Calculated properties

r²SCAN gives an O atom (of a hydroxyl; neighbours Zn at 1.97 Å (which has 4 O), Zn at 2.15 Å (5 O), Ga at 2.18 Å (6 O); H at 0.983 Å; 0.98 Å from the defect) at interstitial H (charge -1; as a hydroxyl; nearest metals Zn at 2.5 Å, Ga at 2.6 Å, Ga at 2.6 Å, Zn at 2.7 Å and In at 3.0 Å) in amorphous InGaZnO$_{4}$ (remark: not checked against measurements; a learned potential made the glass; it may ionize in a larger cell; metals trap two of the electrons, and in HSE06 such forms are almost never as stable as charge +1; includes a lasting rearrangement of the glass; without the cell's charged background, about 0.2 eV higher per unit of positive charge; with the core hole its sign may differ) a ΔE$_{B}$(O 1s, initial state) with respect to the pristine-film O average of 0.28 eV and a ΔE$_{B}$(O 1s, initial state) with respect to the same site in the defect-free cell of 1.02 eV.